Sc5CoAg4 [#123], (1 1 0) face, film 9.2 angstroms in thickness by r2SCAN+rVV10 => specific surface energy 1.49 J/m^2
MgC2 [#136], (1 1 0) face, film 8.3 angstroms in thickness by PET-MAD-S 1.6 (machine-learned potential) => specific surface energy 0.83 J/m^2
SrH4N2 [#141], (0 0 1) face, film 10.9 angstroms in thickness by r2SCAN => specific surface energy 0.40 J/m^2
ZrCoSi [#62], (0 1 0) face, film 3.8 angstroms in thickness by PBEsol => specific surface energy 2.56 J/m^2
OsRuP4 [#10], (1 1 0) face, film 5.0 angstroms in thickness by vdW-DF-cx (remark: doubtful: it includes the strain energy of another functional's geometry) => specific surface energy 1.39 J/m^2
MnRh2Ga [#225], (1 1 0) face, film 6.3 angstroms in thickness by HISS (remark: doubtful: it includes the strain energy of another functional's geometry) => specific surface energy 1.94 J/m^2
NiCuZnAl [#216], (1 1 0) face, film 6.1 angstroms in thickness by PBEsol => specific surface energy 1.58 J/m^2
CaYPt2 [#123], (1 1 0) face, film 12.2 angstroms in thickness by r2SCAN+SOC => specific surface energy 1.04 J/m^2
LaCuGa [#189], (10-10) face, film 12.2 angstroms in thickness by PET-OMAD-S (machine-learned potential) => specific surface energy 1.02 J/m^2
ordered Hg0.2Zn0.8S0.4Te0.6 [#160], (11-20) face, film 4.1 angstroms in thickness by PBEsol => specific surface energy 0.17 J/m^2
MoPt3 [#139], (1 0 0) face, film 7.7 angstroms in thickness by PBEsol => specific surface energy 2.65 J/m^2
AuCu [Pm-3m], (110) surface, 10.8 Å film by r2SCAN+SOC => specific surface energy 1.18 J/m^2
YZrP2 [R-3m], (11-20) surface, 13.3 Å film by PET-OMat-S (machine-learned potential) => specific surface energy 1.42 J/m^2
HfCoGe2 [P4/nmm], (101) surface, 10.4 Å film by r2SCAN => specific surface energy 1.70 J/m^2
HfTaVC2 [R3m], (11-20) surface, 6.2 Å film by MACE-MPA-0 (machine-learned potential) => specific surface energy 2.31 J/m^2
Cu2SiS3 [#44], (1 0 0) face, film 10.9 angstroms in thickness by PET-OMat-S+D3(BJ) (machine-learned potential) => specific surface energy 0.54 J/m^2
InAlN2 [Pna21], (100) surface, 8.6 Å film by TPSS (remark: doubtful: it includes the strain energy of another functional's geometry) => specific surface energy 1.70 J/m^2
K3In2Br5 [#139], (1 1 0) face, film 6.5 angstroms in thickness by r2SCAN => specific surface energy 0.09 J/m^2
CeO [#225], (0 0 1) face, film 7.4 angstroms in thickness by HSE03 (remark: doubtful: it includes the strain energy of another functional's geometry) => specific surface energy 1.13 J/m^2
Fe6CoPt2Ni [#99], (1 1 0) face, film 7.7 angstroms in thickness by HSEsol (remark: doubtful: it includes the strain energy of another functional's geometry) => specific surface energy 2.35 J/m^2
Ag2Te3 [#71], (0 1 0) face, film 4.3 angstroms in thickness by HISS (remark: doubtful: it includes the strain energy of another functional's geometry) => specific surface energy 0.44 J/m^2
ordered LaTe0.75S0.25 [#166], (11-20) face, film 8.7 angstroms in thickness by r2SCAN+rVV10 (remark: doubtful: it includes the strain energy of another functional's geometry) => specific surface energy 0.96 J/m^2
K2GeF6 [Fm-3m], (110) surface, 8.7 Å film by r2SCAN => specific surface energy 0.20 J/m^2
BaCuSn2 [#63], (0 0 1) face, film 9.2 angstroms in thickness by PBEsol => specific surface energy 0.75 J/m^2